Within PBE, the (001) facet of body-centered tetragonal In (13.7 Å thin film) (remark: doubtful) is found to have a density of states within about 0.2 eV of the Fermi energy of 0.462 states/eV per atom.
The (010) facet of PtGe2 (space group Pnnm) (12.4 Å thin film) was studied in PBE, where its density of states within about 0.2 eV of the Fermi energy equals 0.466 states/eV per atom.
SnSiGe2 (space group R3m) was studied in PBE, where its density of states within about 0.2 eV of the Fermi energy equals 0.035 states/eV per atom.
Within r2SCAN, the (11-20) facet of ordered SnSi1.5Ge1.5C (space group R3m) (7.4 Å thin film) is found to have a density of states within about 0.2 eV of the Fermi energy of 0.254 states/eV per atom.
The (100) facet of PdNiSi2 (space group Pmn21) (8.5 Å thin film) was studied in PBEsol, where its density of states within about 0.2 eV of the Fermi energy equals 0.415 states/eV per atom.
The (010) surface of PdNiGaAs (space group Pmn21) (16.9 Å film) was studied in LDA, where its density of states within about 0.2 eV of the Fermi energy equals 0.466 states/eV per atom.
Within optB88-vdW, the (001) facet of HfNbN2 (space group Pmmn) (5.3 Å thin film) is found to have a density of states within about 0.2 eV of the Fermi energy of 0.630 states/eV per atom.
The (10-10) facet of hcp Y (space group P63/mmc) (15.6 Å thin film) was studied in r²SCAN+rVV10, where its density of states within about 0.2 eV of the Fermi energy equals 1.759 states/eV per atom.